Calculated properties

## low-cristobalite SiO2(101) (NH2 coverage: 4.9 nm⁻²), band of the Si-N stretch of NH2 bonded to Hf and Si (2 modes per cell) at the reacting site after the step N-H* + HfCl4 → N-HfCl3* + HCl, 1.6 nm² per periodic cell
r2SCAN+rVV10 results
remark: such values missed their lab check in r2SCAN+rVV10; one of several forms of this termination; the product may have lower forms
intensity-weighted average harmonic wavenumber: 832 cm⁻¹
harmonic wavenumber after deuteration (H → D): 814 cm⁻¹